Computed values

1. LaN₂ (110) surface (Fm3̄m), t_film = 8.1 Å: PBEsol N(E) within ~0.2 eV of E_F 0.652 states/eV per atom
2. Pt₂Ge (I4/mmm): SCAN+rVV10 N(E) within ~0.4 eV of E_F 0.275 states/eV per atom
3. LuTeH (112̄0) surface (P6̄m2), t_film = 3.9 Å: r2SCAN surface formation energy 0.49 J m-2
4. Ta3NbC4 (Fmm2): r2SCAN V/N 11.5 A^3/atom
5. YPd2Au8, (100) film, about 7 Å thick (on the ordered crystal's own axes): PBEsol WF 4.88 eV
6. In₆AlSb₇ (I4̄m2): r2SCAN unit-cell edge length a 4.594 Å, c-axis lattice parameter 45.53 Å
7. CdHg2SSe2 (Cm), As substituting for S, 1 in 6: PBEsol (remark: doubtful) net spin magnetization integrated over the cell 0.420 μB, maximum site-projected spin moment 0.075 μB
8. V₃Mo₂Pd (P4/mmm): HSE06 N(E) within ~0.4 eV of E_F 0.734 states/eV per atom
9. Eu2Sn2O7 (Fd-3m), N substituting for O (next to 4 Eu), 1 in 28: HSE06 net spin magnetization integrated over the cell 47 μB, maximum site-projected spin moment 5.969 μB
10. Ba₄PtO₆ (R3̄c), point defect In_{Pt}, 1/4 substitution: LDA (remark: doubtful) net spin magnetization integrated over the cell 0.070 μB, maximum site-projected spin moment 0.012 μB
11. SrRhZn (100) surface (P4/nmm), t_film = 6.7 Å: r²SCAN+rVV10+SOC N(E) within ~0.2 eV of E_F 0.368 states/eV per atom
12. CuO₂F₂ (C2/m): r²SCAN+D3(BJ) (remark: doubtful) unit-cell edge length a 6.073 Å, c-axis lattice parameter 7.677 Å
13. Si₈C₇Ge (Pmm2), point defect N_{C} (site 2 of 5), 1/14 substitution: r²SCAN-L (remark: doubtful: it includes the strain energy of another functional's geometry) substitution energy E_sub 0.14 eV
14. Co₃GaAl₂ (110) surface (P4/mmm), t_film = 8.0 Å: PBEsol calculated E_g 0.00 eV
15. RbMo₃S₃ (P6₃/m), point defect Mn_{Mo}, with 8.33% manganese: PBEsol+DMFT long-time d-shell moment in the paramagnet (maximum over sites) 1.890 μB, largest instantaneous d-shell magnetic moment 2.506 μB
16. Cs₄KRb₃Cd₈Sb₄As₄ (P1): MACE-MPA-0 (machine-learned potential) V/N 34.9 A^3/atom
17. cotunnite hafnia, point defect W_{Hf}, 1/8 substitution: HSE06 calculated energy of the lowest unoccupied state relative to the highest occupied state 2.182 eV, net spin magnetization integrated over the cell 2 μB, maximum site-projected spin moment 1.054 μB
18. PdAu₈, (110)-oriented film, parent-cubic {100} orientation, with a thickness of about 12 Å: SOGGA (remark: doubtful) N(E) within ~0.2 eV of E_F 0.266 states/eV per atom
19. TaSn₂S₄Se₂ (C2/m), atomically thin sheet, layer count 1: HSE06+D3(BJ) (remark: doubtful: it includes the strain energy of another functional's geometry) formation energy per atom -0.55 eV/atom
20. Hf₂TiMo₃N₆ (P1), neutral point defect V_{Hf} (site 2 of 2), 36-atom simulation cell: HSE06 N(E) within ~0.4 eV of E_F 0.258 states/eV per atom
21. HfTiTe₄ (Imma), point defect In_{Hf}, 1/4 substitution: r²SCAN+SOC (remark: doubtful: it includes the strain energy of another functional's geometry) substitution energy E_sub 2.27 eV
22. NiAs-type NbS (P63/mmc), (11-20) surface, 9.8 Å film: r2SCAN N(E) within ~0.2 eV of E_F 0.759 states/eV per atom
23. BaAu₂Al₃ (110) surface (C2/m), t_film = 12.5 Å: PBEsol calculated E_g 0.00 eV
24. Y₃CuSiSe₇ (P6₃), point defect I_{Se} (site 2 of 3), 1/14 substitution: HSE03 calculated maximum bandgap in the neighbourhood of the Fermi energy 2.155 eV, calculated energy of the lowest unoccupied state relative to the highest occupied state 0.000 eV, net spin magnetization integrated over the cell 1 μB, maximum site-projected spin moment 0.200 μB
25. K₄AgCl₅ (110) surface (I4), t_film = 13.5 Å: PBEsol+D3(BJ) ionization potential 4.17 eV
26. PdAu₂Sn₄ (010) surface (C2/m), t_film = 6.3 Å: r2SCAN N(E) within ~0.2 eV of E_F 0.412 states/eV per atom
27. YSc₂In₃Te₆ (C2/m): PET-OMAD-S (machine-learned potential) Voigt–Reuss–Hill shear modulus 23.52 GPa, aggregate Young's modulus Y (VRH) 57.16 GPa, Hill-averaged Poisson ratio 0.215, aggregate compressional wave velocity V_P 3.306 km/s, speed of sound (shear waves, polycrystal) 1.991 km/s, Debye temperature Θ_D from the average sound velocity 210.8 K
28. MgRuCoSi (110) surface (F4̄3m), t_film = 10.3 Å: BEEF-vdW N(E) within ~0.2 eV of E_F 0.775 states/eV per atom
29. SrAsH (P2₁/m), point defect Si_{As}, 1/16 substitution: r²SCAN+D3(BJ)-ATM net spin magnetization integrated over the cell 1 μB, maximum site-projected spin moment 0.067 μB
30. orthorhombic Pd₂Sn: rev-vdW-DF2 N(E) within ~0.4 eV of E_F 0.357 states/eV per atom
31. MgCo₄Ge₆ (001) surface (I4̄2m), t_film = 4.3 Å: vdW-DF3-opt2 (remark: doubtful: it includes the strain energy of another functional's geometry) surface formation energy 1.66 J m-2
32. Gd2CCl (R-3m), (11-20) surface, 7.3 Å film: PBEsol N(E) within ~0.2 eV of E_F 0.716 states/eV per atom, spin polarisation of the electronic states near the Fermi level -37.21 %, maximum site-projected spin moment 6.951 μB